Calculated properties

Crystal; Symmetry; Case; Method; Smallest nearest-neighbour separation between vanadium atoms [Å]; Closest V···Si contact [Å]; Smallest nearest-neighbour separation between silicon atoms [Å]
VSi2; P6222; randomly placed Si vacancies, 5.8 per 100 lattice sites, or 9% of the Si sites; DFT-PBEsol; 2.90; 2.40; 2.39